Calculated properties

* PtZn2O4 (space group Imma): hybrid DFT (HSE06) calculated E_g^dir 2.76 eV, calculated band-gap energy (incl. SOC) 2.45 eV